We ran ωB97X-D3(BJ) on gaseous SiBr3N(CH3)2 and found that its net dipole moment is 2.57 D.